Compound; Space group; System; Functional; Result
F1 Hf1 N1; F-43m; -1.2% [111] uniaxial strain; PBEsol; "a 5.123 Å; D_calc 10.45 g/cm^3; average distance from each atom to its closest neighbor 2.197 Å; shortest bond length from Hf to its first coordination sphere 2.187 Å; longest Hf–neighbour distance in the first coordination sphere 2.228 Å; average Poisson strain 0.488 %"
Ag1 La1 O1 Te1; P3m1; -; PBE; "a 4.292 Å; c 6.595 Å; D_calc 6.161 g/cm^3; average distance from each atom to its closest neighbor 2.473 Å"
Hf1 Ir2 Si4 Ti1; Pm; -2% [010] uniaxial strain; r²SCAN; "a 4.708 Å; lattice constant b 3.801 Å; c 6.528 Å; D_calc 10.28 g/cm^3; average distance from each atom to its closest neighbor 2.415 Å; shortest bond length from Hf to its first coordination sphere 2.465 Å"
FeNi7; Cmmm; -2.4% uniaxial strain along [001]; PBEsol; "a 4.910 Å; lattice constant b 7.039 Å; c 4.797 Å; D_calc 9.349 g/cm^3; average distance from each atom to its closest neighbor 2.395 Å; shortest bond length from Fe to its first coordination sphere 2.399 Å"
LaRu3SiSb; P-6m2; +0.8% uniaxial strain along [1-100]; PBEsol; "a 5.775 Å; c 3.785 Å; D_calc 9.039 g/cm^3; average distance from each atom to its closest neighbor 2.618 Å; shortest bond length from Si to its first coordination sphere 2.450 Å; longest Si–neighbour distance in the first coordination sphere 2.460 Å"
Pd1 Pt1 Te2; C2/m; -; PBE+D3(BJ); "a 13.11 Å; lattice constant b 3.988 Å; c 6.885 Å; D_calc 10.43 g/cm^3; average distance from each atom to its closest neighbor 2.603 Å; conventional-cell β 100.0 degrees"
Au1 Ni1 Si4; P4/mmm; pressurized to 3 GPa; PBE; "a 3.874 Å; c 6.187 Å; D_calc 6.580 g/cm^3; average distance from each atom to its closest neighbor 2.406 Å; shortest bond length from Au to its first coordination sphere 2.599 Å; longest Au–neighbour distance in the first coordination sphere 2.599 Å"
Ru2GeSi; P21; -; PBEsol; "a 4.752 Å; lattice constant b 4.760 Å; c 4.767 Å; D_calc 9.328 g/cm^3; average distance from each atom to its closest neighbor 2.410 Å; conventional-cell β 90.95 degrees"